Computed values

crystal & case & theory & remark & result \\
\hline
gaseous SiF2ClI & name: chlorodifluoroiodosilane & ωB97M-V//ωB97X-D3(BJ) & - & cation energy change on optimisation from the neutral molecule's geometry -0.39 eV \\
gaseous PH2(vinyl) & name: vinylphosphine & ωB97M-V//ωB97X-D3(BJ) & - & cation energy change on optimisation from the neutral molecule's geometry -1.05 eV \\
gaseous BH2(NCO) & name: (isocyanato)borane & ωB97M-V//ωB97X-D3(BJ) & - & cation energy change on optimisation from the neutral molecule's geometry -0.28 eV \\
gaseous TiCl3(OiPr) & name: trichloro(isopropoxo)titanium & ωB97M-V//ωB97X-D3(BJ) & the ion is at best metastable & cation energy change on optimisation from the neutral molecule's geometry -0.78 eV \\
gaseous RuOI2 & name: diiodooxoruthenium & ωB97M-V//ωB97X-D3(BJ) & a ground state's spin is unsure & cation energy change on optimisation from the neutral molecule's geometry -0.01 eV; ΔE for anion relaxation from the neutral equilibrium structure -0.28 eV \\
gaseous PdF4 & name: palladium tetrafluoride & ωB97M-V//ωB97X-D3(BJ) & a ground state's spin is unsure & ΔE for relaxation of the cation from the neutral geometry to a weakly bound fragment complex -0.40 eV \\
gaseous Zn(Me-amd)2 & name: bis(N,N'-dimethylacetamidinato)zinc & ωB97M-V//ωB97X-D3(BJ) & - & cation energy change on optimisation from the neutral molecule's geometry -0.20 eV \\
gaseous CuCl(NH2) & name: amidochlorocopper & ωB97M-V//ωB97X-D3(BJ) & spin-contaminated; lacks the spin-orbit correction & cation relaxation energy (E_rearranged − E_neutral geometry) -0.92 eV \\
gaseous CFClI2 & name: chlorofluorodiiodomethane & ωB97M-V//ωB97X-D3(BJ) & - & cation relaxation energy (E_rearranged − E_neutral geometry) -0.33 eV; ΔE for anion relaxation from the neutral equilibrium structure -0.83 eV \\
gaseous Mo(NMe2) & name: (dimethylamido)molybdenum & ωB97M-V//ωB97X-D3(BJ) & - & cation energy change on optimisation from the neutral molecule's geometry -0.08 eV; ΔE for anion relaxation from the neutral equilibrium structure -0.04 eV \\
gaseous BCl2(OiPr) & name: dichloro(isopropoxy)borane & ωB97M-V//ωB97X-D3(BJ) & - & cation energy change on optimisation from the neutral molecule's geometry -0.67 eV \\
gaseous RhH2F & name: fluorodihydridorhodium & ωB97M-V//ωB97X-D3(BJ) & a species has a lower, rearranged form; a ground state's spin is unsure & cation relaxation energy (E_rearranged − E_neutral geometry) -0.77 eV \\
gaseous GaH2(OH2) & name: aquadihydridogallium & ωB97M-V//ωB97X-D3(BJ) & - & cation energy change on optimisation from the neutral molecule's geometry -1.37 eV; adiabatic minus vertical energy of the anion (relaxed anion is a loose complex of fragments) -1.09 eV \\
gaseous Hf(OMe)4(OH2) & name: aquatetramethoxohafnium & ωB97M-V//ωB97X-D3(BJ) & - & cation energy change on optimisation from the neutral molecule's geometry -1.11 eV \\
gaseous BiH2 & name: bismuth dihydride & ωB97M-V//ωB97X-D3(BJ) & - & cation energy change on optimisation from the neutral molecule's geometry 0.00 eV; ΔE for anion relaxation from the neutral equilibrium structure -0.01 eV \\
gaseous Sb(vinyl)2 & name: divinylantimony & ωB97M-V//ωB97X-D3(BJ) & - & cation energy change on optimisation from the neutral molecule's geometry -0.06 eV; ΔE for anion relaxation from the neutral equilibrium structure -0.08 eV \\
gaseous P(NMe2)2 & name: bis(dimethylamido)phosphorus & ωB97M-V//ωB97X-D3(BJ) & - & cation energy change on optimisation from the neutral molecule's geometry -0.71 eV \\
gaseous Se(NMe2) & name: (dimethylamido)selenium & ωB97M-V//ωB97X-D3(BJ) & - & cation energy change on optimisation from the neutral molecule's geometry -0.12 eV; ΔE for anion relaxation from the neutral equilibrium structure -0.53 eV \\
gaseous Ru(CO)2 & name: dicarbonylruthenium & ωB97M-V//ωB97X-D3(BJ) & - & cation energy change on optimisation from the neutral molecule's geometry -0.23 eV; ΔE for anion relaxation from the neutral equilibrium structure -0.34 eV \\
gaseous Zn(O2CH) & name: (formato)zinc & ωB97M-V//ωB97X-D3(BJ) & - & cation energy change on optimisation from the neutral molecule's geometry -0.24 eV; energy of the relaxed, rearranged anion relative to the anion at the neutral geometry -0.45 eV \\
gaseous WF5(OiPr) & name: pentafluoro(isopropoxo)tungsten & ωB97M-V//ωB97X-D3(BJ) & the ion is at best metastable & cation energy change on optimisation from the neutral molecule's geometry -1.31 eV \\
gaseous GeCl4(NH3) & name: amminetetrachlorogermanium & ωB97M-V//ωB97X-D3(BJ) & DFT may falsely share the charge between the ion's pieces & ΔE for relaxation of the cation from the neutral geometry to a weakly bound fragment complex -1.23 eV \\
gaseous CaMe2 & name: dimethylcalcium & ωB97M-V//ωB97X-D3(BJ) & - & cation energy change on optimisation from the neutral molecule's geometry -0.43 eV; ΔE for anion relaxation from the neutral equilibrium structure -0.10 eV \\
gaseous TiCl(OMe) & name: chloro(methoxo)titanium & ωB97M-V//ωB97X-D3(BJ) & - & cation energy change on optimisation from the neutral molecule's geometry -0.28 eV; ΔE for anion relaxation from the neutral equilibrium structure -0.03 eV \\